{"compound": "surface reaction MoHOCl₂_ads → MoOCl₂_ads + H_ads on single-crystal Mo(110)", "method": "harmonic transition-state theory on rev-vdW-DF2", "remark": "this method missed its lab check on barriers; only an estimate, as no saddle converged", "log10 of the site-normalized backward rate constant in s⁻¹ at unit coverages, 300 °C": 11.2}
{"compound": "the reaction Mo(NH3)(CO)3* → Mo(CO)3* + NH3* on Mo/N-terminated β-Mo2N(001)", "method": "harmonic transition-state theory on rev-vdW-DF2", "remark": "this method missed its lab check on barriers; the program warned about an electronic state", "log10 of the site-normalized backward rate constant in s⁻¹ at unit coverages, 300 °C": 8.3}
{"compound": "formation of O* and Si* from SiO* on Si-terminated TiSi₂(111) (Strukturbericht C54)", "method": "harmonic transition-state theory on RPBE//rev-vdW-DF2", "remark": "the surface itself rearranges", "log10 of the site-normalized backward rate constant in s⁻¹ at unit coverages, 300 °C": 8.4}
{"compound": "reaction O2* → 2 O* on Ru(0001) precovered with 2.0 tmm per nm²", "system": "1.02 nm² cell, tmm: trimethylenemethane", "method": "harmonic transition-state theory on RPBE//rev-vdW-DF2", "remark": "no saddle, as the path falls straight to the products", "log10 of the site-normalized backward rate constant in s⁻¹ at unit coverages, 300 °C": -15.6}
{"compound": "TiBr₄* + AlI₃* -> AlBrI₃* + TiBr₃* on γ-TiAl(110) with Al termination", "method": "harmonic transition-state theory on RPBE//rev-vdW-DF2", "remark": "may include the slab's own magnetism; no saddle, as the path falls straight to the products; a reactant or product has no intact minimum", "log10 of the site-normalized backward rate constant in s⁻¹ at unit coverages, 300 °C": 8.2}
{"compound": "the reaction SiH2I2* → SiHI2* + H* on Ni-terminated δ-Ni2Si(100) (axes b < a < c)", "method": "harmonic transition-state theory on r2SCAN+rVV10//rev-vdW-DF2", "remark": "the same calculation in rev-vdW-DF2 missed its lab check on barriers; it probably has a faster way to split", "log10 of the site-normalized backward rate constant in s⁻¹ at unit coverages, 300 °C": 7.8, "log10 of the reactive uptake coefficient per gas-surface collision at T = 300 °C": 0.0}
{"compound": "the reaction SiCH3* → CH3* + Si* on Si-terminated tetragonal MoSi2(112)", "method": "harmonic transition-state theory on rev-vdW-DF2", "remark": "this method missed its lab check on barriers", "log10 of the site-normalized backward rate constant in s⁻¹ at unit coverages, 300 °C": 0.3}
{"compound": "the reaction C2* → 2 C* on Al/Co-terminated CoAl(110)", "method": "harmonic transition-state theory on RPBE//rev-vdW-DF2", "remark": "the saddle has no imaginary mode on a rigid slab; the surface itself rearranges", "log10 of the site-normalized backward rate constant in s⁻¹ at unit coverages, 300 °C": -1.2}
{"compound": "Si₂(ads) → 2 Si(ads) on Rh(211)", "method": "harmonic transition-state theory on rev-vdW-DF2", "remark": "this method missed its lab check on barriers; the barrier may be too low, as DFT didn't follow the whole path", "log10 of the site-normalized backward rate constant in s⁻¹ at unit coverages, 300 °C": 5.9}
{"compound": "CH₂OH(ads) → HCHO(ads) + H(ads) on Si-terminated NbSi₂(10-12)", "method": "harmonic transition-state theory on r2SCAN+rVV10//rev-vdW-DF2", "remark": "the same calculation in rev-vdW-DF2 missed its lab check on barriers; the surface itself rearranges", "log10 of the site-normalized backward rate constant in s⁻¹ at unit coverages, 300 °C": -0.3}
{"compound": "formation of HI* and Si* from SiI* and H* on the Si-terminated IrSi (011) facet (axis convention b < a < c)", "method": "harmonic transition-state theory on RPBE//rev-vdW-DF2", "remark": "no saddle, and the path may rise further", "log10 of the site-normalized backward rate constant in s⁻¹ at unit coverages, 300 °C": 13.1}
{"compound": "decomposition of chemisorbed or physisorbed SiH₂I₂ to surface-bound SiHI₂ and H on Co/Si-terminated CoSi(100)", "method": "harmonic transition-state theory on RPBE//rev-vdW-DF2", "remark": "it probably has a faster way to split; an earlier saddle may be higher", "log10 of the site-normalized backward rate constant in s⁻¹ at unit coverages, 300 °C": 6.1, "log10 of the reactive uptake coefficient per gas-surface collision at T = 300 °C": 0.0}